{"formula": "monoclinic Na2LiNb3O6", "sg": "Cm", "xc": "MACE-MPA-0 (machine-learned potential)", "S-wave velocity of the polycrystalline material [km/s]": 3.450, "Debye temperature from elastic wave velocities [K]": 512.7}
{"formula": "BaCa5Ga2O2", "sg": "I4/mmm", "xc": "DFT (PBEsol)", "S-wave velocity of the polycrystalline material [km/s]": 2.975, "Debye temperature from elastic wave velocities [K]": 346.8}
{"formula": "tetragonal Pb2SeS", "sg": "P4/mmm", "xc": "DFT (PBEsol)", "S-wave velocity of the polycrystalline material [km/s]": 1.953, "Debye temperature from elastic wave velocities [K]": 215.3}
{"formula": "tetragonal Sr3CaS2O2", "sg": "P4/mmm", "xc": "AM05", "S-wave velocity of the polycrystalline material [km/s]": 3.362, "Debye temperature from elastic wave velocities [K]": 395.9}
{"formula": "monoclinic CuSn2GaO4", "sg": "C2/m", "xc": "HSE12s", "S-wave velocity of the polycrystalline material [km/s]": 2.638, "Debye temperature from elastic wave velocities [K]": 359.6}
{"formula": "LuScB2O6", "sg": "R-3", "xc": "PET-OMAD-S (machine-learned potential)", "S-wave velocity of the polycrystalline material [km/s]": 3.094, "Debye temperature from elastic wave velocities [K]": 468.2}
{"formula": "orthorhombic AgSc2In", "sg": "Pmmm", "xc": "HSE06 hybrid DFT", "S-wave velocity of the polycrystalline material [km/s]": 2.758, "Debye temperature from elastic wave velocities [K]": 328.7}
{"formula": "Ti2Co3Cu", "sg": "R-3m", "xc": "DFT (PBEsol)", "S-wave velocity of the polycrystalline material [km/s]": 3.444, "Debye temperature from elastic wave velocities [K]": 499.0}
{"formula": "CuAg2SbTe4", "sg": "Cmmm", "xc": "DFT (PBEsol)", "S-wave velocity of the polycrystalline material [km/s]": 1.802, "Debye temperature from elastic wave velocities [K]": 208.9}
{"formula": "monoclinic Ru4As6BiP", "sg": "Cm", "xc": "PET-OMAD-S (machine-learned potential)", "S-wave velocity of the polycrystalline material [km/s]": 3.188, "Debye temperature from elastic wave velocities [K]": 408.6}
{"formula": "tetragonal V2Pd5Pt", "sg": "I4/mmm", "xc": "SevenNet-0 (machine-learned potential)", "S-wave velocity of the polycrystalline material [km/s]": 2.250, "Debye temperature from elastic wave velocities [K]": 305.9}
{"formula": "tetragonal InGa2Al2As5", "sg": "I-4m2", "xc": "DFT (PBEsol)", "S-wave velocity of the polycrystalline material [km/s]": 2.802, "Debye temperature from elastic wave velocities [K]": 322.6}
{"formula": "triclinic Cs2PuBr3Cl3", "sg": "P1", "xc": "PET-OMat-S (machine-learned potential)", "S-wave velocity of the polycrystalline material [km/s]": 0.779, "Debye temperature from elastic wave velocities [K]": 77.35}
{"formula": "Li3H3ICl2Br3", "sg": "Cm", "xc": "PET-OMat-S (machine-learned potential)", "S-wave velocity of the polycrystalline material [km/s]": 1.362, "Debye temperature from elastic wave velocities [K]": 154.0}
{"formula": "orthorhombic Ga4AlSb5", "sg": "Imm2", "xc": "DFT (PBEsol)", "S-wave velocity of the polycrystalline material [km/s]": 2.416, "Debye temperature from elastic wave velocities [K]": 261.0}
{"formula": "rhombohedral SrCdSn2O6", "sg": "R3", "xc": "MACE-MPA-0 (machine-learned potential)", "S-wave velocity of the polycrystalline material [km/s]": 2.692, "Debye temperature from elastic wave velocities [K]": 369.7}
{"formula": "monoclinic CdHg2In3Sb3S3", "sg": "Cm", "xc": "PET-OMAD-S+D3(BJ) (machine-learned potential)", "S-wave velocity of the polycrystalline material [km/s]": 1.539, "Debye temperature from elastic wave velocities [K]": 168.0}
{"formula": "cubic Ba3SrCl8", "sg": "Pm-3m", "xc": "PET-MAD-S 1.6 (machine-learned potential)", "S-wave velocity of the polycrystalline material [km/s]": 1.959, "Debye temperature from elastic wave velocities [K]": 206.4}
{"formula": "orthorhombic La2Co4Si3Ge", "sg": "Amm2", "xc": "SevenNet-l3i5 (machine-learned potential)", "S-wave velocity of the polycrystalline material [km/s]": 2.624, "Debye temperature from elastic wave velocities [K]": 344.4}
{"formula": "monoclinic MgZn5CdO7", "sg": "Cm", "xc": "MACE-MPA-0 (machine-learned potential)", "S-wave velocity of the polycrystalline material [km/s]": 2.667, "Debye temperature from elastic wave velocities [K]": 380.5}
{"formula": "cubic ZrTi3Ag4In4", "sg": "P-43m", "xc": "PET-MAD-S 1.6 (machine-learned potential)", "S-wave velocity of the polycrystalline material [km/s]": 1.884, "Debye temperature from elastic wave velocities [K]": 227.3}
{"formula": "monoclinic Co3IrNi", "sg": "Cm", "xc": "PET-OMat-S (machine-learned potential)", "S-wave velocity of the polycrystalline material [km/s]": 2.852, "Debye temperature from elastic wave velocities [K]": 413.9}
{"formula": "monoclinic Li2InAlSe3S", "sg": "Cm", "xc": "PET-MAD-S 1.6 (machine-learned potential)", "S-wave velocity of the polycrystalline material [km/s]": 2.292, "Debye temperature from elastic wave velocities [K]": 265.6}
{"formula": "monoclinic Y6C3SeS2", "sg": "C2/m", "xc": "SevenNet-l3i5 (machine-learned potential)", "S-wave velocity of the polycrystalline material [km/s]": 3.538, "Debye temperature from elastic wave velocities [K]": 435.1}